DFT results

ZrSiO4 (space group I41/amd), Re on Si's site by r2SCAN meta-GGA (remark: the spin is unsure) → local magnetic moment on the Re atom in charge state +2, within its PAW sphere 0.68 μB, local magnetic moment on the Re atom in charge state +1, within its PAW sphere 1.43 μB, local magnetic moment on the Re atom in charge state 0, within its PAW sphere 2.25 μB, local magnetic moment on the Re atom in charge state -3, within its PAW sphere 1.51 μB